Simulation summary

Li<sub>2</sub>Si<sub>2</sub>O<sub>5</sub> [No. 37]
functional: r2SCAN+rVV10
formation enthalpy: -2.9 eV/atom
lab value: formation enthalpy = -602.5 kcal/mol, or -2.903 eV/atom (298 K, crystalline, from the elements)

YIrSi [No. 62], (201)-oriented surface
functional: r²SCAN
work function: 3.6 eV